Calculated properties

4H-SiC (P63mc, no. 186), C-Ti pair (C_Si–Ti_Si), 4H polytype, charge -1, spin 1/2, on the quasi-cubic site of Si and the quasi-cubic site of Si, about C1 symmetry, nucleus: C with 3 Si at 1.84 to 1.85 Å and 1 Ti at 2.10 Å, 2.1 Å from the atom with the most spin
functional: hybrid DFT (HSE06)
smallest-magnitude principal component of the carbon-13 HFC tensor: -9.58 MHz
principal ¹³C hyperfine coupling constant of intermediate magnitude: -11.4 MHz
principal ¹³C hyperfine coupling constant of largest magnitude: -12.4 MHz
core contribution to A_iso(¹³C): 1.42 MHz

diamond (C), O-S pair (O_C–S_C), charge +1, spin 1/2, about Cs symmetry, nucleus: C with 4 C at 1.50 to 1.56 Å, 1.5 Å from the atom with the most spin
functional: hybrid DFT (HSE06)
smallest-magnitude principal component of the carbon-13 HFC tensor: -16.8 MHz
principal ¹³C hyperfine coupling constant of intermediate magnitude: -18.3 MHz
principal ¹³C hyperfine coupling constant of largest magnitude: -19.8 MHz
core contribution to A_iso(¹³C): 3.17 MHz